DFT results

With r²SCAN, we obtain for orthorhombic FeCuZn4 [Cmmm] a magnetic moment per atom of 0.40 Bohr magnetons per atom.
Calculations on orthorhombic YMg5Rh2 [Immm] with r²SCAN yield a shear modulus of 26.0 GPa, an elastic modulus of 69.0 GPa, a Poisson ratio of 0.33, a ρ of 4.24 g/cm3, a bulk modulus (K) of 66.3 GPa and a universal anisotropy of 2.1.